Simulation summary

LuYB<sub>2</sub>O<sub>6</sub> (P-1)
functional: r²SCAN
magnetic moment: 0.00 μB per atom

Ru<sub>2</sub>B<sub>3</sub> (R-3m)
functional: r²SCAN
magnetic moment: 0.00 μB per atom